First-principles data

compound	symmetry	case	method	remark	result
GaN(0001) at 3 F per 4 top-layer Ga, in which 3.8 N atoms per nm² have each been replaced by 3 F	-	reaction N(surface) + 3 HF(g) → 3 F(surface) + NH3(g), 1.05 nm² cell	RPBE//r2SCAN+rVV10	not checked against measurements; a rebuilt layer, which a real surface needn't reach; the polar slab has an unscreened field	mean reaction energy (from zero up to this coverage) -1.54 eV; mean reaction energy (from 2.9 per nm² up to this coverage) -0.67 eV
α-Ga2O3:Cl (R-3c) with 1.04% of O replaced by Cl (6.5 × 10^20 cm^-3)	-	periodic array of neutral dopants, at the undoped r2SCAN lattice, no spin-orbit coupling	LAK on r2SCAN geometries	not checked against measurements	shift of the valence band edge on doping (aligned at the host's cores) -0.013 eV; spectral weight kept by the valence band edge 98 %; share of the valence band edge on Cl 0.6 %; shift of the conduction band edge on doping (aligned at the host's cores) 0.006 eV; spectral weight kept by the conduction band edge 99 %; share of the conduction band edge on Cl 0.5 %
Ir(111) surface reaction Ir(cyclo[C(CHCH3)CHCHCHCH])* → Ir* + cyclo[C(CHCH3)CHCHCHCH]* in the presence of 3.9 N per nm²	-	1.03 nm² cell	RPBE//rev-vdW-DF2	DFT didn't follow the whole path	activation barrier from the adsorbed reactant 2.83 eV; reverse activation barrier from the separately adsorbed products 2.04 eV; energy of the transition state less that on the clean surface, both relative to the gas 1.70 eV
monoclinic ZrO2	P21/c	F on O's site next to Si on Zr's site, charge 0, spin 1/2, on the O site with 4 Zr at a mean 2.21 Å, about C1 symmetry	r2SCAN on HSE06 geometries	this charge is never the stable one	net spin on all the F atoms 0.05 electrons; net spin on all the O atoms 0.29 electrons; net spin on all the Si atoms 0.61 electrons; net spin on all the Zr atoms 0.05 electrons